Calculated properties

[DFT-r2SCAN] NbAs2 (space group C2/m): Nb–neighbour distance averaged over the 11 closest atoms = 2.868 Å